At the r²SCAN level, Ge-for-Al substitution at the (211) twin boundary in θ-CuAl2 (area per solute atom of 0.74 nm²) (remark: not checked against measurements) shows a min E_seg vs. substitutional solute in bulk CuAl2 (E_seg < 0: segregation favored) of -0.02 eV.